According to r2SCAN, intermetallic RePd₄Ag (Pmmm) has an average DOS within approximately ±0.2 eV of the Fermi level of 0.644 states/eV per atom.

According to r2SCAN, Zr3CrSe6 (R-3) has an average DOS within approximately ±0.2 eV of the Fermi level of 0.391 states/eV per atom, a DOS spin polarization near EF of -3.44 % and a maximum site-projected spin moment of 3.804 Bohr magnetons.

According to PBEsol, intermetallic CoPd₃ (I4/mmm) has an average DOS within approximately ±0.2 eV of the Fermi level of 1.131 states/eV per atom, an average electron speed at the Fermi level of 2.946 10⁵ m/s, a DOS spin polarization near EF of -60.88 %, a maximum site-projected spin moment of 2.053 Bohr magnetons, an E_MCA (positive: easy axis, negative: easy plane) of 0.050 meV atom⁻¹ and an E_MCA/V (easy axis positive) of 0.589 MJ/m³. In experiments on Co0.25Pd0.75 (alloy, Fm-3m), the magnetic anisotropy constant is 0.07 MJ/m³ (perpendicular film anisotropy Ku = MsHk/2, 50 nm sputtered film on MgO seed, nominal composition, approximate). In experiments on CoPd3 (phase not stated), the ordered moment is 2 μB (for Co, neutron diffraction).

According to SCAN, intermetallic Mg₇Sn (Fm3̄m) (+3% equibiaxial strain in (001), other strain components zero) has an average DOS within approximately ±0.2 eV of the Fermi level of 0.387 states/eV per atom.

At the WC level, indium yttrium telluride (InYTe₂) (Cccm) shows an average DOS within approximately ±0.2 eV of the Fermi level of 0.443 states/eV per atom.

At the vdW-DF-cx level, CsCl-type IrAl (under an applied pressure of 8 GPa) shows an average DOS within approximately ±0.2 eV of the Fermi level of 0.290 states/eV per atom and an average electron speed at the Fermi level of 4.331 10⁵ m/s.

According to HSE06, intermetallic YFe (P6₃/mmc) has an average DOS within approximately ±0.2 eV of the Fermi level of 0.422 states/eV per atom, an average electron speed at the Fermi level of 6.115 10⁵ m/s, an isotropic shear modulus μ (Hill approximation) of 47.32 GPa, a Young's modulus (Voigt–Reuss–Hill average) of 121.9 GPa, an elastic stiffness coefficient c11 of 158.8 GPa and an elastic stiffness coefficient c12 of 63.79 GPa.

At the SCAN level, CdSn2Se3 (Immm) shows an average DOS within approximately ±0.2 eV of the Fermi level of 0.047 states/eV per atom.

According to PBEsol, intermetallic Pt₂AgIn₄ (R3̄m) (constrained to the Ni₂AgIn₄ lattice) has an average DOS within approximately ±0.2 eV of the Fermi level of 0.394 states/eV per atom, an isotropic shear modulus μ (Hill approximation) of 15.53 GPa, a Young's modulus (Voigt–Reuss–Hill average) of 45.09 GPa, an elastic stiffness coefficient c11 of 154.5 GPa, an elastic stiffness coefficient c12 of 152.0 GPa and an elastic stiffness coefficient c13 of 143.2 GPa.

At the BEEF-vdW level, intermetallic Ti₅MoRu₄ (P4/mmm) ([001]–[110] shear strain: +3%) shows an average DOS within approximately ±0.2 eV of the Fermi level of 0.572 states/eV per atom.

According to PBEsol, intermetallic Ag₃Cu₂NiBi₂ (R3m) has an average DOS within approximately ±0.2 eV of the Fermi level of 0.318 states/eV per atom.

According to SG4, Sn₃Ti₃CoSeS (P6̄) has an average DOS within approximately ±0.2 eV of the Fermi level of 0.920 states/eV per atom.